formula	symmetry	system	method	remark	result
sinoite (disilicon dinitride oxide)	-	B_Si–Va_N complex, in its lowest form at each charge	HSE06 hybrid DFT	the pair may not be bound; its two charges lie on unlike sites or axes; not checked against measurements	(0/-2) CTL above the VBM 5.30 eV; pressure coefficient of ε(0/-2) − EV 46 meV/GPa; d(EC − ET)/dp, 0/-2 level 12 meV/GPa
vanadium aluminium carbide	No. 194	vacancy-mediated Ir diffusion, on Al's site, paired with a vacancy of Al	RPBE on r²SCAN geometries	the same calculation in r2SCAN missed its lab check; diffusion in real samples may be far faster	diffusion activation energy at the equilibrium vacancy concentration, bulk Al reference 3.75 eV
non-crystalline In-Ga oxide of metal composition In:Ga = 3:1	-	O atom (bonded to 2 In and 1 Ga; 2.62 Å from the defect) at interstitial H (charge +1; as a hydroxyl; nearest metals Ga at 2.5 Å, In at 2.5 Å, Ga at 2.7 Å, In at 2.7 Å and Ga at 3.0 Å)	HSE06 on r²SCAN geometries	such values missed their lab check; a learned potential made the glass; includes a lasting rearrangement of the glass	C_Q(¹⁷O) 4.35 MHz
otherwise hydrogen-terminated Ge(110) surface	-	band of the Ge-P stretch of PH2 bonded to Ge (one mode per cell) at the reacting site after the step PH3(g) → PH2* + H* (at two bonded surface atoms (bare Ge and bare Ge)), 1.4 nm² cell	DFT (PBEsol)	another conformer than in r2SCAN+rVV10; the product may have lower forms	harmonic wavenumber 331 cm-1
rutile TiO2	P42/mnm	Mn on Ti's site, charge -1, spin 2, about D2h symmetry, nucleus: O with 2 Ti at 1.89 to 1.98 Å and 1 Mn at 1.95 Å, 1.95 Å from the atom with the most spin, mean of 4 alike	PBEsol on HSE06 geometries	-	isotropic ¹⁷O hyperfine constant A_iso -1.31 MHz; ¹⁷O anisotropic HFCC A_aniso (A∥ = A_iso + 2A_aniso) 1.60 MHz; quadrupolar coupling constant χ of oxygen-17 -2.92 MHz; spin density integrated over the atom's Voronoi cell 0.025 electrons
zinc blende indium monophosphide	No. 216	Ni_i center, charge +1, 1 unpaired electron, no free-carrier scattering	r²SCAN + T-matrix and Boltzmann transport	this method missed its lab check on dopants that give free carriers; the defect's scattering is probably a little low; leaves out scattering by the defect's spin or reorientation	defect concentration for a 10% reduction in lattice thermal conductivity at 300 K 3.2e+18 cm⁻³; defect concentration for a 50% reduction in lattice thermal conductivity at 300 K 5e+19 cm⁻³
adsorbed cyclic CH2CH2CH2CH2CH2CH2 on the RuAl(110) surface exposing both Al and Ru	-	-	detailed balance with unit sticking on rev-vdW-DF2	this method missed its lab check on binding energies	log₁₀ of the desorption rate coefficient in s⁻¹ at 200 °C 7.7; log₁₀ of the desorption rate coefficient in s⁻¹ at 300 °C 9.1; log₁₀ of the desorption rate coefficient in s⁻¹ at 400 °C 10.0
SiO2 on 4H-SiC(11-20)	-	Si vacancy (charge -3; spin moment 1 μB; 6.8 Å into the 4H-SiC from the interface; nearest its centre are C at 2.0 Å, C at 2.1 Å and C at 2.1 Å) in a stack	PBEsol on HSE06 geometries	atoms' shifts narrowly missed their lab check; one small model of the interface	defect-induced initial-state C 1s CLS of a single atom at 2.0 Å from the centre of the defect -2.41 eV; defect-induced ΔEB(C 1s) (initial state, one atom 2.1 Å from the defect center, 3rd highest of 3 distinct values there) -2.61 eV; initial-state C 1s BE shift due to the defect for the atom with the 2nd highest of 3 distinct values 2.1 Å from its center -2.54 eV; initial-state C 1s core-level shift (CLS) in binding energy due to the defect for a single atom at 2.1 Å from its centre (highest in value of 3 inequivalent sites there) -1.14 eV; initial-state Si 2p core-level binding-energy shift from the defect, 2-atom mean at 3.0 Å from the defect's centre, sort ranked 3rd highest in value of 3 there -1.53 eV; initial-state Si 2p shift from the defect for the 2nd highest-valued of 3 atom sorts at 3.0 Å from the defect's centre, averaged over 5 atoms -1.43 eV
aqueous-phase ligand exchange [La(C2O4)(H2O)7]⁺ + C2O4²⁻ → [La(C2O4)2(H2O)4]⁻ + 3 H2O	-	ligand, in any protonation state: oxalate	ωB97M-V/SMD//B3LYP-D4 with no outer waters	this method missed its lab check; the method's mean absolute error on like measurements is 9.3 log units	log10 of the stability constant at 25 °C 8.8; ΔG°_rxn(25 °C) -50.4 kJ mol⁻¹
non-crystalline Ga-Zn oxide of metal composition Ga:Zn = 1:1	-	O atom (of a hydroxyl; neighbours Ga at 1.85 Å (which has 4 O), Zn at 1.97 Å (4 O); H at 0.984 Å; 0.98 Å from the defect) at interstitial H (charge +1; as a hydroxyl; nearest metals Ga at 2.4 Å, Zn at 2.5 Å, Ga at 2.6 Å, Zn at 3.1 Å and Zn at 3.1 Å)	LAK ΔSCF on r²SCAN geometries	a learned potential made the glass; includes a lasting rearrangement of the glass; without the cell's charged background, about 0.2 eV higher per unit of positive charge	O 1s XPS binding energy shift vs. the mean over O atoms in the defect-free film 1.34 eV
the aqueous reaction H2O + Si(OH)3(SiH2SiH3) → Si(OH)4 + Si2H6	-	undissociated molecules at 1 mol/L in pure water, no explicit solvent	LC-ωPBE-D3(BJ)/SMD//B3LYP-D4	checked against only a few measurements	G(products) − G(reactants) at 25 °C -112.6 kJ mol⁻¹
interstitial C near the interface of Al2O3 on 4H-SiC(0001)	-	2.8 Å into the amorphous Al2O3 from interface 1, the Si face, (0001), of 4H-SiC against Al2O3, bonded to 1 Al + 2 O at charge +2, bonded to 2 Al + 1 H + 1 O at charge -2, Fermi level at the VBM of 4H-SiC, against graphite	r2SCAN meta-GGA	one site in one model; not checked against measurements	ΔEf, charge state +1 3.56 eV